Si0.5Ge0.5(100)-(2×1) with one H per dimer atom and 1.6 Cl per nm² substituted for H, recoil ejection of SiCl from the surface, SiCl with 3 Si-Ge bonds to the surface given a translational kick straight out along the normal, its Si starting 1.94 Å under the highest atom, in a 1.22 nm² cell at 0 K by r²SCAN molecular dynamics (remark: not checked against measurements) → outward translational energy of desorbed SiCl (estimated, 8.05 eV recoil) 0.20 eV, outward translational energy of desorbed SiCl (estimated, 8.493 eV recoil) 0.89 eV